Simulation summary

Q: What does DFT (LDA) give for a single quintuple layer of Ga<sub>2</sub>Se<sub>2</sub>Te in the α-In<sub>2</sub>Se<sub>3</sub> type with Se-Ga-Se-Ga-Te atomic sheets from the bottom (the polar form is the one with its fourfold metal below, uniform polarization reversal at fixed lattice) (remark: not checked against measurements; rough, as the gap is nearly or fully closed; the gap closes away from the polar form, so it's sensitive to the k-mesh)?
A: The polar-to-reversed switching barrier is 94.65 meV per 5-atom cell and the polarization switching barrier from the reversed state back to the polar state is 64.54 meV per 5-atom cell.